| Crystal | Symmetry | Case | Functional | Remark | Result |
|---|---|---|---|---|---|
| 1T-VS2 | P-3m1 | +1.12% shear strain between [11-20] and [0001] | PBEsol+DMFT | - | maximum dynamically screened moment of a d shell in the paramagnetic state 0.454 μ_B; largest instantaneous d-shell magnetic moment 1.835 μ_B; QP mass enhancement 1.441 |
| CuAu-ordered AlGaN2 | - | - | r2SCAN | - | volume per atom 10.9 A^3/atom |
| ZnGePAs | Cc | - | PBEsol | doubtful | conduction-band effective mass 0.06 m_e |
| Ga3AlN2SbP | Cm | - | r2SCAN | - | mass density 5.154 g/cm3; mean nearest-neighbor separation 2.095 angstrom; a 7.484 angstrom; lattice constant b 6.678 angstrom; cell length c 5.375 angstrom; β (conventional cell) 90.22 deg |
| ScCu5 | F-43m | - | r2SCAN | doubtful: two programs disagree under PBEsol | ħω_p (directional average) 4.071 eV |
| Rb4Br2IClF4 | Amm2 | on the lattice of Cs4Br2IClF4 | PBEsol | - | minimum optical phonon frequency ω_min at the Γ point (imaginary modes negative) -47.87 cm^-1; ε_∞ (isotropic average) 2.605; directionally averaged long-wavelength refractive index 1.614 |
| CrFe4Cu | F-43m | - | r2SCAN | - | calculated energy gap 0.00 eV |
| ScGa2Cu3O6 | C2/m | - | r2SCAN | - | volume per atom 11.6 A^3/atom |
| AgAuN4Te2 | P-1 | +0.75% uniaxial strain along [010] | HSE06+D3 | - | calculated direct gap E_g,dir 1.163 eV; strain energy per atom 0.043 meV per atom; σ_uniaxial (tensile > 0) 0.077 GPa |
| CdSn2I6 | C2/m | -1% uniaxial strain along [100] | HSE06 | - | calculated energy gap 2.19 eV |
| LaPtP | I41md | - | PET-MAD-S 1.6 (machine-learned potential) | - | volume per atom 21.2 A^3/atom |
| NaCaBi | F-43m | - | PBEsol | doubtful | ε_∞ (isotropic average) 8.144; directionally averaged long-wavelength refractive index 2.854 |
| K2Li2ThO4 | C2/m | -1.5% biaxial strain in the (001) plane | PBEsol | - | calculated direct gap E_g,dir 3.255 eV |
| Sr2LaTaSe6 | R-3 | on the lattice of Ba2LaTaSe6 | r2SCAN | - | mean nearest-neighbor separation 2.748 angstrom; average distance from the Sr site to its 6 nearest neighbors 3.183 angstrom |
| HfMnGe | P-62m | - | vdW-DF-cx | - | DOS near E_F (about ±0.4 eV) 0.674 states/eV per atom; spin polarization around the Fermi energy -6.80 %; maximum local spin moment 2.814 μ_B |
| MgLi2SnTe4 | I-4 | - | PBEsol | - | calculated direct gap E_g,dir 1.350 eV |